DFT results

At the r2SCAN level, W₂Si₃C₅ (space group Imm2) shows an a-axis lattice constant of 3.164 Å, a b of 15.49 Å, a length of lattice vector c of 4.704 Å, a density of 7.376 g/cc, an average distance from each atom to its closest neighbor of 1.924 Å and a mean bond length at the W site for 4-fold coordination of 2.060 Å.
At the r2SCAN level, Te(S) (site 3 of 5) in MgZn₇S₅Se₃ (space group Cm) (1/10 substitution) shows an a-axis lattice constant of 26.65 Å, a b of 3.941 Å, a length of lattice vector c of 6.824 Å, an average bond length at the dopant site (4 nearest neighbors) of 2.569 Å and a relative change in volume per atom of 2.558 %.
At the r2SCAN level, a two-dimensional crystal of TaMoReS₆ shows an a-axis lattice constant of 3.205 Å, a b of 16.63 Å and a thickness d from the bottommost to the topmost atom of 3.153 Å.
According to r2SCAN, Hf(Ta) (site 2 of 3) in TiTa₃Mo₄ (space group P4/mmm) (1/12 substitution) has an a-axis lattice constant of 4.536 Å, a length of lattice vector c of 6.417 Å, an average bond length at the dopant site (8 nearest neighbors) of 2.813 Å and a relative change in volume per atom of 0.570 %.